| crystal | symmetry | observed | theory | result |
|---|---|---|---|---|
| TiCoP | Pnma | - | DFT (r2SCAN) | ρ 6.36 g cm⁻³; formation energy with respect to competing phases -153 meV atom⁻¹; cohesive energy Ec 5.40 eV per atom; N(EF) 0.17 per eV per atom |
| orthorhombic Ti5Sc2O13 | Cmcm, No. 63 | - | DFT (r2SCAN) | ρ 3.76 g cm⁻³; formation energy with respect to competing phases 19 meV atom⁻¹; cohesive energy Ec 6.86 eV per atom |
| ZnMoO4 | C2/m | ZnMoO4 (P-1): density 4.34 g/cm³ | DFT (r2SCAN) | ρ 4.66 g cm⁻³; formation energy with respect to competing phases 14 meV atom⁻¹; cohesive energy Ec 5.05 eV per atom |
| cubic beryllium tungstate | Pm-3n, No. 223 | - | DFT (r2SCAN) | ρ 3.04 g cm⁻³; formation energy with respect to competing phases 54 meV atom⁻¹; cohesive energy Ec 6.34 eV per atom |
| Cu3Be8Al | R3m | - | DFT (r2SCAN) | ρ 4.39 g cm⁻³; formation energy with respect to competing phases -12 meV atom⁻¹; cohesive energy Ec 3.94 eV per atom; N(EF) 0.14 per eV per atom |
| cubic Sn3Ac | Pm-3m, No. 221 | - | DFT (r2SCAN) | ρ 8.16 g cm⁻³; cohesive energy Ec 3.82 eV per atom; N(EF) 0.68 per eV per atom |
| AlW(PO4)3 | R-3 | - | DFT (r2SCAN) | ρ 3.74 g cm⁻³; formation energy with respect to competing phases -1 meV atom⁻¹; cohesive energy Ec 5.79 eV per atom |
| marcasite-type osmium ditelluride | - | - | r2SCAN+rVV10 | ρ 10.73 g cm⁻³; formation energy with respect to competing phases -153 meV atom⁻¹; cohesive energy Ec 4.69 eV per atom |